Computed values

| Formula | Symmetry | Method | Remark | Result | observed |
|---|---|---|---|---|---|
| trigonal KCeCr₂O₈ (potassium cerium chromium oxide) | P3̄m1, trigonal | HSE06 hybrid DFT | - | maximum absolute local magnetic moment on Ce (atomic-sphere integration) 0.94 μ_B | - |
| tetragonal SrMg₃₀FeO₃₂ (strontium magnesium iron oxide) | P4/mmm, tetragonal | HSE06 hybrid DFT | - | maximum absolute local magnetic moment on Fe (atomic-sphere integration) 3.33 μ_B | - |
| tetragonal AgCdFeF₆ (silver cadmium iron fluoride) | P4₂nm, tetragonal | HSE06 hybrid DFT | - | maximum absolute local magnetic moment on Fe (atomic-sphere integration) 4.12 μ_B | - |
| triclinic Y₁₁Ir₅O₂₈ (yttrium iridium oxide) | P1, triclinic | HSE06 hybrid DFT | - | maximum absolute local magnetic moment on Ir (atomic-sphere integration) 0.92 μ_B; maximum absolute local magnetic moment on O (atomic-sphere integration) 0.18 μ_B | - |
| RbCdRuCl6 | C2 | HSE06 hybrid DFT | - | maximum absolute local magnetic moment on Ru (atomic-sphere integration) 0.76 μ_B | - |
| tetragonal CrAm₂O₄ (chromium americium oxide) | I4/mmm, tetragonal | HSE06 hybrid DFT | - | maximum absolute local magnetic moment on Am (atomic-sphere integration) 5.72 μ_B; maximum absolute local magnetic moment on Cr (atomic-sphere integration) 2.35 μ_B | - |
| orthorhombic CrFeO₂Br₂ | Pmm2, orthorhombic | HSE06 hybrid DFT | - | maximum absolute local magnetic moment on Fe (atomic-sphere integration) 3.93 μ_B; maximum absolute local magnetic moment on Cr (atomic-sphere integration) 2.48 μ_B; maximum absolute local magnetic moment on O (atomic-sphere integration) 0.21 μ_B; maximum absolute local magnetic moment on Br (atomic-sphere integration) 0.20 μ_B | - |
| monoclinic MnScO₃ (manganese scandium oxide) | P2₁/c, monoclinic | HSE06 hybrid DFT | - | maximum absolute local magnetic moment on Mn (atomic-sphere integration) 3.33 μ_B | MnScO3 (hexagonal, P63cm): ordered moment = 4 μB (for Mn, 4.2 K, approximate) |
| Ca2Ag3Cl8 | C2/m | HSE06 hybrid DFT | - | maximum absolute local magnetic moment on Ag (atomic-sphere integration) 0.21 μ_B; maximum absolute local magnetic moment on Cl (atomic-sphere integration) 0.14 μ_B | - |
| rhombohedral Rb₃Mn₂I₈ (rubidium manganese iodide) | R3̄m, rhombohedral | HSE06 hybrid DFT | - | maximum absolute local magnetic moment on Mn (atomic-sphere integration) 4.39 μ_B | - |
| tetragonal MgAg₂SbS₄ | I4̄, tetragonal | HSE06 hybrid DFT | - | maximum absolute local magnetic moment on S (atomic-sphere integration) 0.15 μ_B | - |
| tetragonal K₂MoBr₆ (potassium molybdenum bromide) | I4/m, tetragonal | HSE06 hybrid DFT | - | maximum absolute local magnetic moment on Mo (atomic-sphere integration) 1.53 μ_B | - |
| monoclinic Fe₇Ti₃O₁₅ (iron titanium oxide) | Cc, monoclinic | HSE06 hybrid DFT | - | maximum absolute local magnetic moment on Fe (atomic-sphere integration) 3.98 μ_B; maximum absolute local magnetic moment on O (atomic-sphere integration) 0.21 μ_B | - |
| tetragonal Na₂CaNbF₈ (sodium calcium niobium fluoride) | I4̄m2, tetragonal | HSE06 hybrid DFT | - | maximum absolute local magnetic moment on Nb (atomic-sphere integration) 0.57 μ_B | - |
| orthorhombic ferric molybdate | - | HSE06 hybrid DFT | - | maximum absolute local magnetic moment on Fe (atomic-sphere integration) 4.07 μ_B | Fe2Mo3O12 (P21/c): ordered moment = 4.34 μB (for Fe, neutron diffraction) |
| orthorhombic UBrF₂ | Cmcm, orthorhombic | HSE06 hybrid DFT | - | maximum absolute local magnetic moment on U (atomic-sphere integration) 2.57 μ_B | - |
| LaCeY2N4 | P2/m | HSE06 hybrid DFT | - | maximum absolute local magnetic moment on Ce (atomic-sphere integration) 0.85 μ_B | - |
| monoclinic BaFe₂P₄O₁₄ | C2/c, monoclinic | HSE06 hybrid DFT | - | maximum absolute local magnetic moment on Fe (atomic-sphere integration) 4.13 μ_B | - |
| monoclinic Sm₂MnTiO₆ (samarium manganese titanium oxide) | P2₁/c, monoclinic | HSE06 hybrid DFT | 4f moments left out | maximum absolute local magnetic moment on Mn (atomic-sphere integration) 4.19 μ_B | - |
| Fe3O4 | Cmcm | HSE06 hybrid DFT | - | maximum absolute local magnetic moment on Fe (atomic-sphere integration) 3.94 μ_B; maximum absolute local magnetic moment on O (atomic-sphere integration) 0.23 μ_B | Fe3O4 (Fd-3m): ordered moment = 3.82 μB (single crystal, for Fe, 298 K, A (tetrahedral) site, 1.2% Ti, room temperature uncertain) |
| trigonal Cs₃TlCo₂F₈ (cesium thallium cobalt fluoride) | P3̄m1, trigonal | HSE06 hybrid DFT | - | maximum absolute local magnetic moment on Co (atomic-sphere integration) 2.50 μ_B | - |
| tetragonal Cs₂AuBr₄ (cesium gold bromide) | P4/mmm, tetragonal | HSE06 hybrid DFT | - | maximum absolute local magnetic moment on Au (atomic-sphere integration) 0.38 μ_B; maximum absolute local magnetic moment on Br (atomic-sphere integration) 0.11 μ_B | - |
| triclinic Tl₂Ag₅F₁₂ (thallium silver fluoride) | P1̄, triclinic | HSE06 hybrid DFT | - | maximum absolute local magnetic moment on Ag (atomic-sphere integration) 0.58 μ_B; maximum absolute local magnetic moment on F (atomic-sphere integration) 0.10 μ_B | - |
| monoclinic CeVCl₆ (cerium vanadium chloride) | C2/m, monoclinic | HSE06 hybrid DFT | - | maximum absolute local magnetic moment on V (atomic-sphere integration) 1.75 μ_B; maximum absolute local magnetic moment on Ce (atomic-sphere integration) 0.98 μ_B | - |